Calculated properties

| Crystal | Symmetry | Case | Method | Result | experiment |
|---|---|---|---|---|---|
| Zr5Ru4In | No. 123 | -1.2% axial strain in the [100] direction | mBEEF | atomic volume 18 A^3/atom | - |
| Zr2Pt2GaAl | No. 187 | [1-100], [0001] shear strain component = +2.25% | r²SCAN | ⟨dNN⟩ 2.704 Å; minimum first-shell coordination distance d_min of Zr 2.945 Å; longest Zr–X distance (X = first-shell neighbor) 3.015 Å | - |
| HfN | P63/mmc | started as P63/mmc | r²SCAN | cell length a 3.144 Å; c-axis lattice parameter 5.427 Å; density ρ 13.76 g/cm³; ⟨dNN⟩ 2.266 Å; d_min(Hf–any atom) 2.266 Å | HfN (Fm-3m): density 14 g/cm³ |
| La2Sb2O4I3Br | No. 107 | - | rev-vdW-DF2 | formation enthalpy -2.1 eV/atom | - |
| LaLuO3 | No. 156 | - | r²SCAN | formation enthalpy -3.7 eV/atom | - |
| cubic CsPbBr3 | No. 221 | under uniaxial strain of +1% in the [110] direction, other dimensions fixed | r²SCAN | theoretical bandgap 2.1 eV | - |
| SnS | No. 11 | (010) in-plane biaxial strain of +3% | PBEsol | strain-induced change in total energy 7.033 meV atom⁻¹; direction-averaged in-plane stress σip (positive for tension) 1.656 GPa | - |
| C22H32Te4 | No. 2 | - | DD-PBE0 | theoretical bandgap 1.9 eV | - |